{"formula": "tetragonal SrBiUO2", "sg": "I4mm, tetragonal", "xc": "r²SCAN", "magnetic moment per atom [Bohr magnetons per atom]": 0.4}